First-principles data

Q: What does HSE06 give for the C_O defect in baddeleyite-type hafnium oxide (on the O site with 3 Hf neighbours at a mean 2.08 Å, net spin 1 μB at charge +5 and 0 μB at charge +4) (remark: it has rearranged away from the named sites; one charge is never the lowest (negative U); one vibration describes it poorly; from an extrapolated curve; such values missed their lab check)?
A: The Huang–Rhys S of the final charge state +5 after a vertical transition at the geometry of charge state +4 is 62.

Task: estimate the HSE06 result for the S_O defect in α-quartz silica (net spin 0 μB at charge +2 and 1 μB at charge +1) (remark: it has rearranged away from the named sites; the same atoms are lower as another defect; one vibration describes it poorly; from an extrapolated curve; such values missed their lab check).
Answer: Huang–Rhys S of the final charge state +2 after a vertical transition at the geometry of charge state +1 42